Calculated properties

TASK gives arsenic vacancy near the HfO2/GaAs(110) interface (5.0 Å into the GaAs from interface 1, the upper (110) face of GaAs against HfO2, at a site bonded to 4 Ga) (remark: one site in one model; the defect moves or rebonds away from this site; the same calculation in HSE06 missed its lab check) a thermodynamic charge-state transition energy (-1/-3) from the valence band top of GaAs of 0.78 eV.
r²SCAN on r²SCAN+rVV10 geometries predicts that intact adsorbed imidazole on monoclinic ZrO2(-111) hydroxylated to 4.5 bridged OH groups/nm² (coverage 0.75 per nm²) has a vacuum level (VL) shift due to the adsorbate, referenced to the adsorbate-free surface of -1.01 eV.
RPBE at r²SCAN's lattice predicts that a Sc_Ga-Si_Ga pair in GaN (gallium(III) nitride) (charge +1, C1 symmetry, local vibrational mode: the 2nd highest of 7, mainly a stretch of N-Si) has a harmonic wavenumber of 785 cm-1.
collision-limit rate theory on ωB97M-V//ωB97X-D3(BJ) predicts that the gas-phase formation of Co(C2H5)Cl and Al(C2H5)2Cl from CoCl2 and Al(C2H5)3 via ligand exchange (remark: not checked against measurements; no saddle was found, and the real rate may be far lower; one step's saddle wasn't found in DFT; the pair may be trapped as a complex) has a log10 of an upper limit on the rate constant (cm³ molecule⁻¹ s⁻¹) at 100 °C in the high-pressure limit of -9.6, a log10 of an upper limit on the rate constant (cm³ molecule⁻¹ s⁻¹) at 200 °C in the high-pressure limit of -9.5, a log10 of an upper limit on the rate constant (cm³ molecule⁻¹ s⁻¹) at 300 °C in the high-pressure limit of -9.5 and a log10 of an upper limit on the rate constant (cm³ molecule⁻¹ s⁻¹) at 400 °C in the high-pressure limit of -9.4.
LDA gives a parallel bilayer of MoSi2N4 sliding from AbBcBbA BcCaCcB to AbBcBbA CaAbAaC stacking (at +4% biaxial strain, sites lettered from the bottom, anions in capitals) (remark: not checked against measurements) a shear domain-wall energy per unit length in the FK model of 1.639 eV/nm, a tensile-type domain boundary energy (Frenkel-Kontorova) of 2.640 eV/nm and a Frenkel–Kontorova soliton width for a tensile wall of 10.24 nm.
HISS predicts that a carbon dangling bond (three silicon neighbors) with added fluorine near the interface between SiO2 and the (11-20) face of 4H-SiC (0.9 Å into the 4H-SiC from interface 2) (remark: one site in one model; the site was built around H, so may be tight; a lower structure may be missing; not checked against measurements) has a ΔE_r for passivation at E_F = (E_c + E_v)/2 of 4H-SiC (atoms exchanged with F2 molecules, negative = exothermic) of -2.36 eV and a passivation energy ΔE_pass with HF as precursor and 1/2 H2 as by-product (negative = exothermic), E_F at midgap of 4H-SiC of 0.68 eV.
r²SCAN+rVV10 gives the etch step (*Si)(*SiH)2SiH + F2(g) → (*Si)(*SiH)SiHF + *SiHF (F2 breaking the Si-Si chain bond) on H/Si(110) at a coverage of one H on every top-layer Si atom (1.25 nm² cell) (remark: the molecule's second half may instead land elsewhere or escape) a ZPE correction to ΔE_rxn (product relative to separated reactants) of 0.10 eV.
HSE06 predicts that Rh on Si's site in 3C-SiC in F-43m (3C polytype, charge 0, spin 1/2, about C3v symmetry) has a total spin population on the C atoms of 0.43 electrons, a total spin population on the Rh atoms of 0.35 electrons and a total spin population on the Si atoms of 0.22 electrons.
rev-vdW-DF2 predicts that the elementary step SiHI2* + * → SiI2* + H* on Mo5Si3(110) with Si termination (remark: not checked against measurements) has a reaction energy at infinite separation of the adsorbed species of -0.18 eV.
r²SCAN predicts that an O atom (bonded to 3 In; to 4 In without the defect; 2.45 Å from the defect) at interstitial H (charge +1; as a hydroxyl; nearest metals In at 2.6 Å, In at 2.6 Å, In at 2.6 Å, Ga at 2.7 Å and In at 2.8 Å) in non-crystalline In–Ga–Zn oxide with [In]:[Ga]:[Zn] = 3:1:1 (remark: such values missed their lab check; a learned potential made the glass; includes a lasting rearrangement of the glass) has a ¹⁷O NMR quadrupolar coupling parameter C_Q of 4.16 MHz and an EFG tensor asymmetry of 0.35.
harmonic transition-state theory on rev-vdW-DF2 gives RuH2(PF3)4(a) → RuH(PF3)4(a) + H(a) on the Ru(0001) surface with a preadsorbed oxygen density of 7.5 atoms/nm² (1.59 nm² cell) (remark: this method missed its lab check on clean surfaces' barriers; an adsorbed state may be short-lived; it may split as it lands; may be too fast, as any rise to the separated fragments isn't counted) a log10(k_1/s⁻¹), forward step, T = 200 °C of 7.0, a log10(k_1/s⁻¹), forward step, T = 300 °C of 8.0 and a log10(k_1/s⁻¹), forward step, T = 400 °C of 8.8.
rev-vdW-DF2 predicts that the band of the antisymmetric Hf-O stretch of OH bonded to Hf (mixed with the bend of OH bonded to Hf; the higher in wavenumber of 2 such; one mode per cell) at the reacting site before the step O-H* + O-Hf(OH)3* → (O)2Hf(OH)2* + H2O (earlier: HfCl4 binds at O-H and loses Cl as HCl, then H2O replaces the grafted group's Cl with OH, releasing HCl (three times)) on hydroxylated α-Al2O3(0001), with 15.3 bridging OH per nm² (1.4 nm² cell) has a d_avg of the bonds involved in the stretching mode of 2.005 Å.
PBEsol on HSE06 geometries predicts that a Ta_Hf-Y_Hf pair in HfZrO4 (HZO) in Pc (polar orthorhombic phase, Hf and Zr in alternate (001) planes, charge +1, spin 1/2, about C1 symmetry, nucleus: O with 2 Hf at 2.12 to 2.21 Å, 1 Zr at 2.28 Å and 1 O at 2.33 Å, with the most spin) (remark: a lower, rearranged state exists) has a ¹⁷O isotropic hyperfine coupling constant of -28.9 MHz, a uniaxial hyperfine constant b of the oxygen-17 nucleus (A∥ = a + 2b) of -66.4 MHz, a quadrupolar coupling constant χ of oxygen-17 of -6.05 MHz and a N↑ − N↓ in the atom's Voronoi cell of 0.433 electrons.
rev-vdW-DF2 predicts that CH3 adsorbed on Al-terminated γ-TiAl(110) precovered with 7.3 Br per nm² (1.37 nm² cell) (remark: this method missed its lab check on clean surfaces; the surface itself rearranges; an adsorbed state may be short-lived; the layer has a lower arrangement that the search missed; may include a further rebuilding of the surface) has an energy of adsorption (negative = exothermic) of -2.31 eV.
RPBE ΔSCF on r²SCAN+rVV10 geometries gives an O atom (bonded to C, and to Ti of the surface; one of 2 alike) of intact adsorbed RuCpEt(CO)2 on bare TiN(100) (coverage 0.86 per nm²) (remark: its lab check passed, but had no case like this) a binding energy of the O 1s photoemission line (zero at the Fermi level, calibrated using one measured line) of 532.03 eV.
LAK with a full core hole on r²SCAN geometries gives an O atom (neighbours Ga at 1.84 Å (which has 4 O), In at 2.08 Å (5 O), In at 2.18 Å (5 O)) in amorphous InGaZnO4 of low density (5.24 g/cm³) (defect-free, quenched sample 6, 1 eV broadening, energy scale calibrated to ZnO's measured peak) (remark: not checked against measurements; a learned potential made the glass) an absolute height of the 1st of 3 peaks in the oxygen K-edge absorption spectrum of 1.05 Mb, an O K-edge absorption cross section at the 2nd of 3 peaks of 1.01 Mb and an O K-edge NEXAFS cross section at the 3rd of 3 maxima of 0.46 Mb.
PBEsol on HSE06 geometries predicts that an O_P-S_P pair in GaP (gallium(III) phosphide) (charge +1, spin 1/2, about Cs symmetry, nucleus: P with 4 Ga at 2.35 to 2.37 Å, 2.37 Å from the atom with the most spin, mean of 2 alike) (remark: this charge is never the stable one; the isotropic part lacks core polarization; in a test radical the isotropic part was over 25% off the all-electron value) has an isotropic ³¹P hyperfine coupling constant of 104 MHz and a ³¹P dipolar HFC A_dip (A∥ = A_iso + 2A_dip) of 23.5 MHz.
r²SCAN predicts that Pt migration by the interstitial mechanism in cubic Sc2O3 in Ia-3 (path: the lowest for long-range travel, charge +2) (remark: a rival form or path lies close; not checked against measurements) has a minimum eigenvalue of ΔP_ij = P_ij(saddle) − ⟨P_ij(ground state)⟩, averaged over orientations, P being the elastic dipole tensor (positive for expansion) of -2.8 eV, a middle principal value of the elastic dipole difference between the transition state and the orientational average of the ground state, positive for expansion of 8.5 eV and a highest principal value of the activation elastic dipole tensor (saddle point minus orientation-averaged ground state, positive for expansion) of 14.5 eV.
HSE06 on r²SCAN geometries gives an O atom (bonded to 4 In; to 3 In without the defect; 3.35 Å from the defect) at an O vacancy (charge +2; the missing O was bonded to 2 In and 1 Ga; nearest metals Ga at 2.0 Å, In at 2.3 Å, In at 2.5 Å, Ga at 2.7 Å and In at 3.0 Å) in non-crystalline In-Ga oxide of metal composition In:Ga = 2:1 (remark: such values missed their lab check; a learned potential made the glass) a ¹⁷O NMR quadrupolar coupling parameter C_Q of 3.25 MHz.
r²SCAN gives an O atom (bonded to 3 In and 1 Zn; to 2 In and 1 Zn without the defect; 3.22 Å from the defect) at interstitial H (charge -1; as H on metal; nearest metals Zn at 1.7 Å, Zn at 1.8 Å, Zn at 2.8 Å, Zn at 3.1 Å and In at 3.5 Å) in non-crystalline In-Zn oxide of metal composition In:Zn = 1:1 (remark: such values missed their lab check; a learned potential made the glass; usually not the lowest form at this charge) a ¹⁷O NMR quadrupolar coupling parameter C_Q of 2.99 MHz and an EFG tensor asymmetry of 0.26.
HSE06 on r²SCAN geometries gives heavily magnesium-doped BAs (F-43m, 2.3×10²¹ dopant atoms/cm³ on 6.25% of the boron sites) (periodic array of neutral dopants, at the undoped r2SCAN lattice, no spin-orbit coupling) (remark: not checked against measurements) a Bloch character of the unfolded band at the Fermi energy of 55 %, a proportion of the band's wavefunction weight on Mg sites at E = E_F of 3.5 % and a projection of the pristine host band onto the atom the dopant replaces, at the Fermi surface of 2.8 %.
LAK on r²SCAN geometries gives an O atom (bonded to 2 Ga and 1 Zn; 3.25 Å from the defect) at an O vacancy with one H 3.9 Å away (charge -1; as H on metal; the missing O was bonded to 4 Zn; the metals nearest to the vacant site are Zn at 1.6 Å, Zn at 1.8 Å, Zn at 1.9 Å, Zn at 2.1 Å and Zn at 2.9 Å) in non-crystalline Ga-Zn oxide of metal composition Ga:Zn = 1:2 (remark: such values missed their lab check; a learned potential made the glass; it may ionize in a larger cell; metals trap two of the electrons, and in HSE06 such forms are almost never as stable as charge +1) a ¹⁷O NMR quadrupolar coupling parameter C_Q of 4.86 MHz.
r²SCAN+rVV10 gives a V_S–NH complex near the a-HfO2/monolayer WS2 interface (1.5 Å into the monolayer WS2 from interface 1) (remark: one site in one model; shallow levels aren't counted; the passivant doesn't stay bonded at the defect; includes a wider rearrangement of the stack) an energetically favored charge state with E_F at the top of the valence band of monolayer WS2 of 1 e and a q_stable (E_F = E_CBM of monolayer WS2) of 0.00 e.
r²SCAN+rVV10 predicts that a non-defective Hf–O linkage near the a-HfO2/a-SiO2 heterointerface (model 2) (0.9 Å into the amorphous HfO2 from interface 1, total charge 0, reaction: among the atoms of Hf-O + H2, a step that breaks Hf-O and H-H and forms Hf-O, Hf-H, Hf-O and O-H) (remark: one path at one site in one model; may include a change elsewhere in the stack; not checked against measurements) has an energy of the reaction-path starting point relative to the neutral site and H2 at infinite separation of 1.14 eV.